Computed values

When a selenium dopant on a carbon site in monoclinic AgCNO (P2_1/m, #11) (1/8 substitution) is calculated with r2SCAN meta-GGA (remark: doubtful: it includes the strain energy of another functional's geometry), the substitution energy E_sub is 2.8 eV.

When an indium dopant on a gold site in tetragonal AuCa2Cu3Ge4 (P-4m2, #115) (1/4 substitution) is calculated with r2SCAN meta-GGA, the average DOS within approximately ±0.4 eV of the Fermi level is 0.350 states/eV per atom.

We ran optB88-vdW on monoclinic AlAs4BGa4Sb2 (Cm, #8) (remark: doubtful: the gap is so narrow that the bands may be inverted) and found that its effective mass of electrons is 0.04 m_0.

We ran r2SCAN+rVV10 on an iron dopant on a selenium site (site 1 of 2) in β-O2Se (Fe doping level: 25%) and found that its net magnetic moment of the simulation cell (spin only) is 4 μ_B and its highest spin magnetic moment among all atomic sites is 2.970 μ_B.

We ran DFT (PBEsol) on a neutral B vacancy in wurtzite BP (P63mc) (36-atom cell) (remark: doubtful) and found that its net magnetic moment of the simulation cell (spin only) is 0.259 μ_B and its highest spin magnetic moment among all atomic sites is 0.043 μ_B.

When a slab cut parallel to the (001) plane of NiSi (approx. thickness 8 Å, Pt instead of the outermost Ni) is calculated with r2SCAN meta-GGA, the average DOS within approximately ±0.2 eV of the Fermi level is 0.352 states/eV per atom.

We ran r2SCAN meta-GGA on a tungsten dopant on a molybdenum site in hexagonal HfMoN3Zr (P6_3mc, #186) (1/8 substitution) and found that its average DOS within approximately ±0.4 eV of the Fermi level is 0.443 states/eV per atom.

When a (1 1 0) slab of orthorhombic CrIr5 (Amm2, #38) (thickness t = 3.4 Å) is calculated with r2SCAN meta-GGA, the net magnetization is 0.3 μ_B/atom.

When a (1 1 0) slab of tetragonal Au4MgTi (P4/mmm, #123) (thickness t = 9.6 Å) is calculated with HSE06 hybrid DFT (remark: doubtful: it includes the strain energy of another functional's geometry), the surface energy per unit area is 1.1 J/m^2.

We ran SevenNet-0 (machine-learned potential) on a neutral interstitial lithium atom in tetragonal BiCa4ITe2 (I4/mmm, #139) (relative to the pure elements, supercell of 32 atoms) and found that its formation energy E_f is 0.0 eV.

We ran HSE06 hybrid DFT on neutral interstitial strontium in orthorhombic S3SnSr (Cmcm, #63) (30-atom host supercell) and found that its calculated max. energy gap near EF is 0.870 eV and its calculated gap between the highest occupied and lowest unoccupied levels is 0.000 eV.

When a slab cut parallel to the (0001) plane of Co3Nb (film thickness ~14 Å) is calculated with HSEsol, the net magnetization is 0.6 μ_B/atom.

When a (0 1 0) slab of orthorhombic AsCoSc2 (Amm2, #38) (thickness t = 10.7 Å) is calculated with HSE06 hybrid DFT, the calculated band gap is 0.0 eV.

We ran GFN1-xTB (tight binding) on monoclinic Al2GaP3 (Cc, #9) and found that its volume is 22 Å³/atom.

We ran r2SCAN meta-GGA on a (1 0 0) slab of tetragonal Cd4SSe2Te (I-42m, #121) (thickness t = 12.2 Å) (remark: doubtful: the cell's symmetry or starting geometry may have kept it from a lower structure) and found that its E_vac − E_VBM is 4.9 eV.

When Pb substituting for V in NbVW2 (F-43m) (1 in 8) is calculated with HISS, the average DOS within approximately ±0.4 eV of the Fermi level is 0.607 states/eV per atom.

When monoclinic BaMg2O14Si4Sr3 (Cm, #8) is calculated with mBJ (remark: doubtful), the harmonic average of the effective mass of holes over crystal directions is 4.359 m_0.

We ran DFT (PBEsol) on cubic AlTaTiW (F-43m, #216) (remark: doubtful) and found that its average DOS within approximately ±0.2 eV of the Fermi level is 0.354 states/eV per atom.

We ran BLYP on a (0 1 0) slab of orthorhombic HfPdSb (Pnma, #62) (thickness t = 8.7 Å) and found that its calculated band gap is 0.0 eV.

We ran DD-RSH-CAM on orthorhombic BaCaCdSb2 (Cmc2_1, #36) and found that its calculated max. energy gap near EF is 0.758 eV and its calculated gap between the highest occupied and lowest unoccupied levels is 0.758 eV.

When a neutral vacant gallium site in a sheet of AlGaSe3 (relative to the pure elements, supercell of 30 atoms) is calculated with r2SCAN meta-GGA, the formation energy E_f is 2.7 eV.

We ran DFT (PBEsol) on TiZrCoSi2 (F222) (remark: doubtful: it relaxed to a cell whose proportions differ from the given one's by over 8%) and found that its average DOS within approximately ±0.4 eV of the Fermi level is 0.887 states/eV per atom, its spin polarization near EF is 16.47 %, its G_VRH is 52.48 GPa, its E_VRH is 141.7 GPa, its highest spin magnetic moment among all atomic sites is 0.568 μ_B and its Voigt-Reuss-Hill Poisson ratio ν_VRH is 0.350.

We ran HSE06 hybrid DFT on tetragonal NiPd4Pt4 (I4/mmm, #139) and found that its calculated band gap is 0.0 eV.

When a niobium dopant on a titanium site in monoclinic HfSe3TeTi (P2_1/m, #11) (1/4 substitution) is calculated with r2SCAN+D3(BJ), the a-axis lattice constant is 6.409 Å, the unit cell dimension b is 3.689 Å, the c is 12.65 Å, the average distance from the impurity site to the 6 nearest atoms is 2.620 Å and the relative change in mean atomic volume is -0.014 %.